DFT results

NiCu2Al (space group F-43m); vdW-DF-C09; volume: 11.6 Å³/atom
tetragonal ZnAuRuZr (space group I-4m2); AM05; volume: 15.9 Å³/atom
tetragonal Al3Ni4Nb2Ge3 (space group I4/mmm), at 10 GPa; hybrid DFT (HSE06); volume: 12.7 Å³/atom
orthorhombic MnW3 (space group Cmmm); hybrid DFT (HSE06) (remark: doubtful); volume: 15.7 Å³/atom